A defect pair of a nitrogen dopant on an oxygen site and a gallium dopant on a hafnium site in HfZrO4 (space group No. 7) (polar ortho. phase, Hf and Zr (001) planes stacked alternately, O site of coordination number 3, net charge +3, C1 defect symmetry) was studied in HSE06 at r2SCAN's lattice (remark: further local modes may be missing), where its d_min(N–O) at the defect equals 1.292 Å.